{"formula": "AlIn2GaN4", "sg": "I-4, no. 82", "xc": "HSE", "remark": "doubtful: it includes the strain energy of another functional's geometry", "energy of mixing ΔE_mix (reference states: In3GaN4 and Al3GaN4, both in space group I-42m) [meV/atom]": 7.283}